Computed values

C1 Ge1 Si2 [#115], Bi_Ge, sublattice concentration 1/8 by GGA-PBE (remark: doubtful: it includes the strain energy of another functional's geometry) → substitution energy 2.14 eV
cristobalite-type GeO2(100) surface [#92], 5.0 Å thick film by GGA-PBEsol → E_vac − E_CBM 4.90 eV